First-principles data

We ran RPBE//rev-vdW-DF2 on an adlayer of CH3C on Si/Ti-terminated Ti5Si3(0001) (1.44 nm² cell) (remark: not checked against measurements; its magnetic state may differ from rev-vdW-DF2's) and found that its mean formation energy per adsorbate (4.2 per nm², against CH4(g) and H2(g)) is 2.12 eV. When a Si vacancy (VSi) in sinoite (Si2N2O) (charge -3, spin 1/2, about C1 symmetry, nucleus: Si with 2 O at 1.67 Å and 2 N at 1.67 to 1.74 Å, part of the defect, 1.67 Å from the atom with the most spin) is calculated with DD-PBE0 on HSE06 geometries, the net spin on the atom (in its Voronoi cell) is 0.010 electrons.